DFT results

According to r2SCAN+rVV10, a surface Al atom (bonded to 3 N, and to Cl of the adsorbate; level with the adsorbate-free surface's top heavy atom; one of 2 alike) beside intact adsorbed AlCl3 on clean AlN(10-10) surface (coverage 1.08 × 10¹⁴ cm⁻²) (remark: at best metastable, as a reacted form is lower) has a minimum Al–N bond length of 1.79 angstrom, a longest Al–N bond length of 1.90 angstrom and a length of the Al-Cl bond to the adsorbed species of 2.34 angstrom.